borophosphosilicate glass (BPSG) with 3 B and 2 P atoms per 14 Si atoms (Si28B6P4O75 cell), reaction Si-O + H2 → Si-H + H-O of one molecule with one Si-O bond, at one 1.61 Å bond picked for a low transition state, with the attacked Si bonded to 4 O, and the leaving O to 2 Si at an angle of 149° to the bond by r²SCAN+rVV10 (remark: the glass is a bond-switching model) → ZPE correction to the energy of the unreacted molecule next to the bond (relative to the free gas and bare glass) 0.12 eV, ZPE correction to the reaction energy (from the gas-phase molecule and pristine glass) 0.26 eV
gas-phase dissociative electron attachment e⁻ + SiH3(hfac) → SiH3 + hfac⁻, hfac: hexafluoroacetylacetonato by ωB97M-V//ωB97X-D3(BJ) (remark: not checked against measurements) → minimum energy thermochemically required for the reaction at 0 K 0.18 eV
an isolated pair of neutral Ni and Cs atoms, lowest electronic state found, classical scattering by the repulsive part of the potential, by centre-of-mass energy by scalar-relativistic PBE0 (remark: not checked against measurements) → transport cross-section σtr at E = 100 eV 4.26 Å², transport cross-section σtr at E = 300 eV 2.77 Å², transport cross-section σtr at E = 1000 eV 1.56 Å², transport cross-section σtr at E = 3000 eV 0.827 Å²
reaction WH2F4(g) + e⁻ → WH2F3⁺(g) + F⁻(g) + e⁻ by PBE0-D3(BJ)//ωB97X-D3(BJ) (remark: not checked against measurements) → minimum energy thermochemically required for the reaction at 0 K 10.13 eV
layered hexagonal AlN alloyed with Mg and Hf (16.7% and 16.7% of the cation sublattice, respectively), flat layers imposed, stress-free, one quasi-random Al32Mg8Hf8N48 cell by PBEsol (remark: not checked against measurements) → a-axis lattice parameter 3.422 Å, lattice constant c 4.275 Å
amorphous Si3N4 with 4.3 NH2 and 4.3 NH per nm², reaction Mo(CO)6 → Mo(CO)5* + CO at a full inhibitor layer of trichloro(propyl)silane (bound by Si(nPr)Cl3 + H* → SiC3H7Cl2* + HCl; 2.6 per nm²), less one molecule per cell,, 1.16 nm² cell, gas at 10 Pa by transition-state theory on ωB97M-V//r²SCAN+rVV10 (remark: not checked against measurements; its edge-sharing tetrahedra may be unusually reactive; one patch of a glass that a learned potential made; the slab has a lower form; with estimated vibrations) → lg(r_net / s⁻¹) per site, competing pathways excluded, T = 150 °C -14.9, lg(r_net / s⁻¹) per site, competing pathways excluded, T = 250 °C -12.1, lg(r_net / s⁻¹) per site, competing pathways excluded, T = 350 °C -10.2
indium gallium oxide (amorphous, 1 In per 5 Ga), In atom (bonded to 5 O; to 6 O without the defect; 2.55 Å from the defect) at an O vacancy holding two H (charge +2; as one H on metal and a hydroxyl; the missing O was bonded to 1 In and 3 Ga; nearest metals Ga at 1.9 Å, Ga at 2.2 Å, Ga at 2.3 Å, In at 2.5 Å and Ga at 3.6 Å) by r2SCAN (remark: not checked against measurements; a learned potential made the glass; without the cell's charged background, about 0.2 eV higher per unit of positive charge; with the core hole its sign may differ) → In 1s binding energy shift without final-state effects, relative to the In average in the defect-free film 0.40 eV, defect-induced initial-state shift in the In 1s binding energy of the same atom 0.19 eV
IGZO (InGaZnO4) in P2/m, Zn antisite on the In site, with its cations ordered, in its lowest form at each charge by HSE06 (remark: its two charges lie on unlike sites or axes; not checked against measurements) → (0/-) thermodynamic transition level above the valence band edge 0.53 eV, rate of change with pressure of ET − EV for the (0/-1) level 0 meV/GPa, pressure derivative of the (0/-1) level depth below the conduction-band minimum 23 meV/GPa
gaseous NbF2Cl3⁺, doublet, cation of: trichlorodifluoroniobium by ωB97X-D3(BJ) → distance from the niobium centre to a ligand fluorine atom 1.803 Å, minimum center–ligand bond length r(Nb–Cl) 2.178 Å, longest Nb–Cl distance from the central atom to a ligand 2.381 Å, smallest Cl–Nb–Cl bond angle 64 degrees, largest chlorine–niobium–chlorine bond angle 107 degrees, smallest Cl–Nb–F bond angle 88 degrees
a shorted capacitor of tetragonal (P4mm) KNbO3 (001) between Rh-ended RhAl(001) electrodes, 17 cation planes thick, ending in KO, CsCl-type RhAl strained to fit the film, abrupt single-domain model by r²SCAN+rVV10 (remark: not checked against measurements) → second in-plane principal strain ε2 of the electrode lattice-matched to the film (tension positive) -5.6 %, higher principal epitaxial strain of the electrode on the film (tensile positive) -5.6 %
amorphous Al2O3 film surface with an areal OH density of 7.2/nm², reaction O-H* + Ru(PhEt)(Et-chd) → O-Ru(PhEt)(Et-chd·H)* (Ru(PhEt)(Et-chd) = (1-ethyl-1,4-cyclohexadiene)(ethylbenzene)ruthenium), 1.11 nm² cell by HSE06-D3(BJ)//r²SCAN+rVV10 (remark: not checked against measurements; one patch of a glass that a learned potential made; the slab has a lower form) → adsorbed-product state energy with respect to the isolated reactants -0.25 eV
wz-AlN:Zn,Si with 8.33% Zn and 8.33% Si as percentages of all cation sites, (0001) film at +1% biaxial strain, one quasi-random Al40Zn4Si4N48 cell by PBEsol (remark: not checked against measurements) → piezoelectrically stiffened longitudinal sound velocity along the c axis 10.11 km s⁻¹
amorphous In-Ga-Zn oxide (In:Ga:Zn = 2:2:1), O atom (neighbours Ga at 1.91 Å (which has 5 O), Ga at 1.91 Å (5 O), In at 2.08 Å (5 O); 2.5 Å from the defect) at interstitial H (charge -1; as H on metal; nearest metals Ga at 1.6 Å, In at 1.9 Å, Ga at 2.7 Å, Zn at 3.1 Å and Ga at 3.2 Å) by LAK on r²SCAN geometries (remark: such values missed their lab check; a learned potential made the glass; usually not the lowest form at this charge) → C_Q(¹⁷O) 3.15 MHz, asymmetry ηQ of the quadrupole coupling tensor 0.52
the reaction CHNH* → CNH* + H* on Si-terminated TaSi2(10-12) by optB88-vdW//rev-vdW-DF2 (remark: not checked against measurements) → ΔE_rxn (species adsorbed separately) 0.06 eV
Sc–Re pair (neutral atoms, isolated), lowest electronic state found, relative to the separate atoms by scalar-relativistic MP2 (remark: not checked against measurements) → E_int at R = 0.4 Å 4068.6 eV, E_int at R = 0.45 Å 2843.3 eV, E_int at R = 0.5 Å 2037.7 eV, E_int at R = 0.6 Å 1117.2 eV, E_int at R = 0.7 Å 638.7 eV, E_int at R = 0.8 Å 367.5 eV
non-crystalline In–Ga–Zn oxide with [In]:[Ga]:[Zn] = 2:3:1, O atom (of a hydroxyl; neighbours Ga at 1.86 Å (which has 4 O), Ga at 2.18 Å (5 O); H at 0.990 Å; 0.99 Å from the defect) at interstitial H (charge -1; as a hydroxyl; nearest metals Ga at 2.5 Å, Ga at 2.6 Å, Ga at 2.6 Å, In at 2.9 Å and In at 2.9 Å) by r2SCAN (remark: such values missed their lab check; a learned potential made the glass; it may ionize in a larger cell; metals trap two of the electrons, and in HSE06 such forms are almost never as stable as charge +1) → C_Q(¹⁷O) 5.00 MHz, asymmetry ηQ of the quadrupole coupling tensor 0.83
HZO (HfZrO4) in Pc, vacancy–vacancy defect pair (V_Zr–V_O), polar orthorhombic phase, Hf and Zr in alternate (001) planes, charge -1, spin 1/2, on the O site with 1 Hf and 2 Zr at a mean 2.11 Å, about C1 symmetry, nucleus: Zr with 8 O at 2.04 to 2.73 Å, 2.73 Å from the atom with the most spin by DD-PBE0 on HSE06 geometries (remark: this charge is never the stable one) → ⁹¹Zr quadrupole coupling constant CQ -23.2 MHz, net unpaired spin inside the atomic Voronoi polyhedron -0.008 electrons
gas-phase ion-pair formation e⁻ + 1,3-C4F6 → CF2CFCFCF⁺ (rearranged) + F⁻ + e⁻, parent molecule: hexafluoro-1,3-butadiene by ωB97M-V//ωB97X-D3(BJ) (remark: not checked against measurements) → minimum energy thermochemically required for the reaction at 0 K 9.19 eV
defective α-AlF3(01-12) surface with one AlF3 added as an ad-unit, ligand transfer F* + HCl → Cl* + HF, which hands Cl to the added Al atom (originally bonded to 5 F), 1.92 nm² cell by r²SCAN+rVV10 (remark: not checked against measurements) → adsorption energy E_ads prior to reaction, with negative values for exothermic adsorption -1.08 eV, ΔE (separated reactants → separated products) 0.31 eV, reaction energy to the adsorbed products, referenced to the separated reactants, excluding desorption 0.06 eV, desorption energy of the product molecule 0.26 eV
reaction of the Ta2O5 model cluster TaO(OH)2-OTaO(OH)2 with HF2⁻ and NH4⁺ in water that breaks the Ta–O bond, 3 further explicit waters, etchant at 1 mol/L, its parts already together, a path on which the metal first binds the new group by r²SCAN-D4/SMD//B3LYP-D4 (remark: this method missed its lab check; includes the metal's uptake of water; the metal may hold too few waters; forms with a further bridge, which can be much lower, were left out) → ΔG(separated reactants → Int3, 25 °C) with the bond unbroken and a new metal-bound group other than H₂O -119.6 kJ mol⁻¹, ΔG of the product complex vs. separated reactants (25 °C) -87.5 kJ mol⁻¹
Ti(NMe2)4 adsorbed on Si0.5Ge0.5(100)-(2×1), with one H on each dimer atom, coverage 0.82 per nm², intact by r²SCAN+rVV10 (remark: not checked against measurements; one random arrangement of the alloy) → E_ads (negative for stable adsorption) -0.65 eV
oxygen vacancy in amorphous indium–gallium–zinc oxide (In:Ga:Zn atomic ratio 1:1:4), 156-atom sample no. 5 by HSE06 + transition-state theory with r²SCAN prefactors (remark: a learned potential made the glass; not checked against measurements; corrected for the glass's own relaxation) → log10 D (cm²/s) at 100 °C, EF at the CBM, with trapping in charge state 0 -20.1, log10 D (cm²/s) at 200 °C, EF at the CBM, with trapping in charge state 0 -16.1, log10 D (cm²/s) at 300 °C, EF at the CBM, with trapping in charge state 0 -13.5, log10 D (cm²/s) at 400 °C, EF at the CBM, with trapping in charge state 0 -11.7
breaking of the In-Sb bond in a cluster model of InSb, In(OH)2(H2O)-SbH2, on reaction with HCl in the aqueous phase, 3 further explicit waters, etchant at 1 mol/L, its parts already together, a path on which the metal first binds the new group by LC-ωPBE-D3(BJ)/SMD//B3LYP-D4 (remark: this method missed its lab check; includes the metal's uptake of water; the metal may hold too few waters) → Gibbs free energy of the reactant complex relative to the separated reactants at 25 °C -47.3 kJ mol⁻¹, first transition-state free energy referenced to the reactants at infinite separation (indium–chlorine bond formation, 25 °C) -32.0 kJ mol⁻¹, relative Gibbs energy of intermediate 1 (bond intact, new group other than H2O on the metal center, 25 °C, separated reactants = 0) -77.1 kJ mol⁻¹, Gibbs free energy change from the isolated reactants to the second transition state (involving 3 H transfers) at 25 °C 40.4 kJ mol⁻¹, Gibbs energy of the 2nd intermediate with respect to the infinitely separated reactants at 25 °C (bond retained, new group other than water coordinated to the metal) -9.1 kJ mol⁻¹, ΔG of the product complex vs. separated reactants (25 °C) -16.6 kJ mol⁻¹
non-crystalline In–Ga–Zn oxide with [In]:[Ga]:[Zn] = 5:1:6, O atom (bonded to 2 In, 1 Ga and 1 Zn; 3.32 Å from the defect) at an O vacancy holding two H (charge +2; as one H on metal and a hydroxyl; the missing O was bonded to 3 In; nearest metals In at 2.0 Å, In at 2.3 Å, In at 2.6 Å, In at 2.9 Å and In at 3.3 Å) by HSE06 on r²SCAN geometries (remark: such values missed their lab check; a learned potential made the glass) → C_Q(¹⁷O) 2.11 MHz